Simulation summary

Within r²SCAN+rVV10, Al1 Ga1 In1 Sb3 [Imm2] is found to have a V/N of 30.7 Å^3/atom.

HfNb4C4 [I4/m] was studied in DFT (r2SCAN), where its V/N equals 12.7 Å^3/atom.

In3 Sn1 [C2/m] was studied in DFT (r2SCAN), where its V/N equals 26.6 Å^3/atom.

Ac2 O6 Os1 [P2_1/c] was studied in r²SCAN+rVV10, where its V/N equals 15.6 Å^3/atom.